Simulation summary

- InGa2AlO6 (R3), Pb substituting for In, 1 in 4: PW91 theoretical width of the largest electronic gap close to EF 1.403 eV, theoretical energy of the lowest unoccupied state relative to the highest occupied state 0.000 eV
- LiBiBr4 (C2/m, monoclinic), freestanding sheet, 1 layer: PBE+D3(BJ) average nearest-neighbor distance 2.790 Å, thickness d from the bottommost to the topmost atom 3.405 Å, unit-cell parameter a 4.050 Å, unit-cell parameter b 6.935 Å
- rocksalt ThN, Cl dopant on a N site, 1 in 16: PBEsol+SOC density of states within about 0.4 eV of the Fermi energy 0.440 states/eV per atom
- Ag, (0001)-oriented slab, about 10 Å thick, with Au for the outermost Ag: PBEsol (remark: doubtful) density of states within about 0.2 eV of the Fermi energy 0.285 states/eV per atom
- CaF2 (Pnma), (010) surface, 5.3 Å film: LDA electron affinity (EA) 1.43 eV
- BN (P-6m2, hexagonal), neutral missing N atom (site 2 of 2), 36-atom cell, B-rich: r2SCAN (remark: doubtful: it includes the strain energy of another functional's geometry) ΔEf 5.65 eV
- ordered Ge0.125Si0.875 (R3m, rhombohedral), neutral Li in an interstitial position, 32-atom cell, Si-rich: PET-MAD-S 1.6 (machine-learned potential) ΔEf -0.03 eV
- β-PbO, freestanding sheet, 1 layer: MACE-MPA-0+D3(BJ) (machine-learned potential) energy of cleavage 0.44 J m⁻²